Simulation summary

When a missing Hf atom adjacent to a H interstitial in monoclinic hafnia (M_tot = 1 μ_B at q = -2, M_tot = 0 μ_B at q = -3) is calculated with HISS (remark: one charge is never the lowest (negative U)), the configuration-coordinate difference ΔQ between the q = -2 and q = -3 equilibrium geometries is 3.63 amu^½ Å and the maximum displacement of any atom between the q = -2 and q = -3 geometries is 0.60 Å.

When aluminum vacancy near the interface of (0001)-oriented Al0.25Ga0.75N with Al2O3 (6.0-Å depth in Al0.25Ga0.75N relative to interface 1, (0001) (Ga-polar) Al0.25Ga0.75N face adjoining Al2O3, bonded to 4 N atoms) is calculated with HSE06 hybrid DFT (remark: one site in one model; the defect moves or rebonds away from this site; this method missed its lab check; includes rebonding), the configuration-coordinate difference ΔQ between the +3 and 0 charge states is 11.6 amu^½ Å.

We ran DD-r2SCAN on F substituting for O adjacent to a H interstitial in corundum (aluminum oxide) (spin-polarized, total moment 1 μB at charge state +3 and 0 μB at charge state +2, not the lowest-energy structure but a metastable one at charge state +3) (remark: the pair isn't bound at some charges) and found that its configuration-coordinate difference ΔQ between the q = +3 and q = +2 equilibrium geometries is 1.70 amu^½ Å and its maximum displacement of any atom between the q = +3 and q = +2 geometries is 0.19 Å.

When As at a substitutional site adjacent to Bi at a substitutional site in diamond-cubic germanium in Fd-3m (M_tot = 1 μ_B at q = +1, M_tot = 0 μ_B at q = 0) is calculated with DD-r2SCAN (remark: one charge is never the lowest (negative U); it has rearranged away from the named sites), the configuration-coordinate difference ΔQ between the q = +1 and q = 0 equilibrium geometries is 9.76 amu^½ Å and the maximum displacement of any atom between the q = +1 and q = 0 geometries is 0.88 Å.